Simulation summary

Task: estimate the B2GP-PLYP-D3(BJ)//ωB97X-D3(BJ) result for gaseous Ga(CH2tBu)Cl2 (name: dichloro(neopentyl)gallium) (remark: not checked against measurements).
Answer: adiabatic ionization potential 9.46 eV, adiabatic EA 1.11 eV and vertical detachment energy (VDE) of the anion 2.29 eV

Q: What does LAK ΔSCF on r2SCAN geometries give for a Zn atom (with a share of the trapped electrons; neighbours O at 1.96, 1.99 and 2.48 Å; nearest metal Zn at 2.40 Å; 1.63 Å from the defect) at an O vacancy (charge 0; the missing O was bonded to 1 In, 1 Ga and 2 Zn; nearest metals Zn at 1.6 Å, Zn at 1.7 Å, In at 2.1 Å, Ga at 2.9 Å and Ga at 3.7 Å) in amorphous oxide with a metal composition of In:Ga:Zn = 1:1:2 (remark: not checked against measurements; a learned potential made the glass; includes a lasting rearrangement of the glass)?
A: The Zn 2p binding energy relative to the average for zinc in the defect-free film is 0.12 eV.

Task: estimate the a collision-limit estimate on ωB97M(2)//PBE0-D3(BJ) result for the gas-phase reaction PH2I → PH2 + I (remark: not checked against measurements).
Answer: maximum possible log10 k∞ at 200 °C, k∞ in s⁻¹ -7.3, maximum possible log10 k∞ at 300 °C, k∞ in s⁻¹ -3.3 and maximum possible log10 k∞ at 400 °C, k∞ in s⁻¹ -0.4

Q: What does ωB97M-V/SMD//B3LYP-D4 give for the first transition state in the aqueous cleavage of the Si-O bond of Si(OH)2F-OSiH3 (a cluster model of SiO2) by acid hydrolysis with H3O⁺ (no further explicit waters, etchant at 1 mol/L, associative path; at this point: Si-O forms and H transfer)?
A: The Wiberg bond index of the Si–O bond to the leaving group is 0.51, the net atomic charge of the silicon centre from intrinsic atomic orbitals is 1.99 e, the leaving O atom charge (IAO) is -0.80 e and the bond order (Wiberg) of the nascent Si–O bond is 0.23.

Q: What does vdW-DF2 give for SOCl2 adsorbed on bare RuAl(110) (coverage 1.00 per nm², reacted: split into SO (on Al and Ru) and 2 × Cl (on Al and Ru), 2 S-Cl bonds opened) (remark: the same calculation in r2SCAN+rVV10 missed its lab check; other products may be lower)?
A: The reactive adsorption energy relative to the gas-phase molecule (negative = exothermic) is -5.12 eV.

Q: What does ωB97M-V//ωB97X-D3(BJ) give for dissociative ionization of gaseous ZrCl4(PH3) into ZrCl3(PH3) + Cl⁺ + 2 e⁻ by electron impact (remark: not checked against measurements)?
A: The thermochemical onset at 0 K is 17.65 eV.

Q: What does PW6B95-D3(BJ)//ωB97X-D3(BJ) give for the pre-reaction complex of the gas-phase ligand exchange PtCl2(CO)2 + AlI3 → PtClI(CO)2 + AlClI2 (spin singlet) (remark: not checked against measurements)?
A: The ΔH_298 with respect to the isolated reactants is -79.3 kJ mol⁻¹.

Task: estimate the r2SCAN result for magnesium replacing zinc at the prismatic stacking fault on the (11-20) plane in OZn [P63mc, No. 186] (displacement vector 1/2[1-101], charge state 0) (remark: not checked against measurements).
Answer: segregation energy at the site closest to the fault plane (negative = bound) 0.039 eV and E_seg at the most stable site near the fault, negative for binding -0.016 eV